DFT results

Task: estimate the r²SCAN result for In2GaAlS5O in Cm.
Answer: formation energy from the elements -1.00 eV/atom

Task: estimate the optB86b-vdW result for ordered WSe1.25Te0.75 in P3m1 (remark: doubtful: it includes the strain energy of another functional's geometry).
Answer: formation energy from the elements -0.33 eV/atom

Task: estimate the HSE06@PBE result for Cd2Cs2Sb2SeS5 in Cm.
Answer: calculated minimum vertical band gap 2.032 eV

Q: What does LDA give for HgCd2F6 in Immm (+2% biaxial strain in the (100) plane)?
A: The longest Cd–neighbour distance in the first coordination sphere is 2.342 Å and the (100) out-of-plane strain is -2.488 %.

Q: What does GGA-PBEsol give for HfScLa2 in Pmm2?
A: The DOS within ~0.2 eV of E_F is 1.791 states/eV per atom and the mean Fermi speed is 2.055 10⁵ m/s.

Task: estimate the PW91 result for PZT 50/50 in Pmm2.
Answer: formation energy from the elements -2.49 eV/atom

Q: What does MACE-MPA-0 (machine-learned potential) give for Ni3PtSi4 in R3?
A: The cell volume per atom is 12.1 Å³/atom.

Task: estimate the LDA result for Sr2TiMnO6 in Fm-3m (-2.4% biaxial strain in the (001) plane).
Answer: largest atomic spin magnetic moment 2.479 μB and average in-plane normal stress (+ tensile, − compressive) -10.27 GPa

Task: estimate the r²SCAN result for YScInN3 in P3m1 (+3% shear strain between [11-20] and [1-100]) (remark: doubtful).
Answer: conduction-band effective mass 0.48 mₑ

Task: estimate the PET-MAD-S 1.6 (machine-learned potential) result for Ti5Se4 in I4/m (+1.5% biaxial strain in the (001) plane, other dimensions held).
Answer: strain-induced change in total energy 5.049 meV atom⁻¹ and average in-plane normal stress (+ tensile, − compressive) 2.855 GPa

Q: What does GGA-PBE give for ordered W0.5Mo0.5N in Pmm2 (+0.5% biaxial strain in the (010) plane)?
A: The cell volume per atom is 10.3 Å³/atom.

Task: estimate the GGA-PBEsol result for ordered PbS0.375Se0.625 in Pm.
Answer: cell volume per atom 27.4 Å³/atom

Q: What does r²SCAN give for O3-potassium chromium disulfide (spins alternating (10-11) planes)?
A: The magnetization M is 0.00 μ_B/atom.

Q: What does GGA-PBEsol give for Pt3Zn3Ge2 in Pm (-2.4% biaxial strain in the (001) plane)?
A: The longest Ge–neighbour distance in the first coordination sphere is 2.694 Å and the (001) out-of-plane strain is 4.200 %.

Task: estimate the MACE-MPA-0 (machine-learned potential) result for AlB2PAs2 in P3m1.
Answer: cell volume per atom 15.9 Å³/atom

Task: estimate the GGA-PBE result for Ti2TaBa3O9 in P4/mmm (-4.5% uniaxial strain along [100]).
Answer: cell volume per atom 13.3 Å³/atom

Task: estimate the GGA-PBE result for lithium manganese arsenate in Pnma (+0.5% uniaxial strain along [001]) (remark: not the ground state).
Answer: hole effective mass m_h* harmonically averaged over directions 2.219 mₑ, largest atomic spin magnetic moment 4.138 μB, strain-induced change in total energy 0.122 meV atom⁻¹ and uniaxial tensile stress (negative in compression) 0.651 GPa

Q: What does r²SCAN give for Al8Cu2PtRu in C222 (-1.5% biaxial strain in the (001) plane)?
A: The DOS within ~0.4 eV of E_F is 0.384 states/eV per atom, the strain-induced change in total energy is 4.512 meV atom⁻¹ and the average in-plane normal stress (+ tensile, − compressive) is -3.389 GPa.

Q: What does PET-OMAD-S (machine-learned potential) give for Nb2Zr5N7 in C2/m?
A: The formation energy from the elements is -1.74 eV/atom.

Q: What does rev-vdW-DF2 give for WZrSe2Te2 in P3m1?
A: The cell volume per atom is 25.0 Å³/atom.

Q: What does GGA-PBEsol give for Ga2AsCl in Pmn21 (-1% biaxial strain in the (001) plane) (remark: doubtful)?
A: The conduction-band effective mass is 0.46 mₑ.

Task: estimate the GGA-PBE result for NiCo3Si8 in Cmmm (+0.8% biaxial strain in the (010) plane).
Answer: DOS within ~0.4 eV of E_F 0.273 states/eV per atom, strain-induced change in total energy 1.040 meV atom⁻¹ and average in-plane normal stress (+ tensile, − compressive) 1.595 GPa

Q: What does CHGNet 0.3.0 (machine-learned potential) give for NiPtSi2 in Pmc21?
A: The cell volume per atom is 13.9 Å³/atom.

Task: estimate the MACE-MPA-0+D3(BJ) (machine-learned potential) result for Sc2CdO4 in Fd-3m.
Answer: polycrystalline shear modulus in the Voigt-Reuss-Hill approximation 50.91 GPa, Young's modulus E in the Hill approximation 136.6 GPa, single-crystal elastic constant C11 182.1 GPa, single-crystal elastic constant C12 125.0 GPa, single-crystal elastic constant C44 74.92 GPa and Hill-averaged Poisson ratio 0.342

Q: What does r²SCAN give for Hf2ZrN4 in R3m?
A: The hole effective mass m_h* harmonically averaged over directions is 0.635 mₑ.

Task: estimate the GGA-PBE result for Ta2LiNaO6 in R32 (remark: without LO-TO splitting).
Answer: highest-frequency Γ mode without LO–TO splitting 903 cm^-1

Task: estimate the r²SCAN result for Li2BC2 in I4/mmm (remark: doubtful: it includes the strain energy of another functional's geometry).
Answer: formation energy from the elements 0.70 eV/atom

Q: What does GGA-PBE give for GaReBe4 in F-43m (+3% uniaxial strain along [111], other dimensions held)?
A: The DOS within ~0.2 eV of E_F is 0.527 states/eV per atom.

Q: What does PET-OMAD-S+D3(BJ) (machine-learned potential) give for ordered HgSe0.4Te0.6 in I-4m2?
A: The cell volume per atom is 31.1 Å³/atom.

Q: What does LDA give for Zn3Cd3Mg2O8 in P3m1 (remark: doubtful: the gap is so narrow that the bands may be inverted)?
A: The hole effective mass m_h* harmonically averaged over directions is 0.465 mₑ.

Task: estimate the GGA-PBE result for HfGeO4 in I41/a (-1% uniaxial strain along [100]) (remark: doubtful).
Answer: hole effective mass m_h* harmonically averaged over directions 1.369 mₑ

Q: What does GGA-PBE give for Mg2Cd2Se3Te in P3m1 (+3.6% biaxial strain in the (0001) plane)?
A: The cell volume per atom is 31.3 Å³/atom.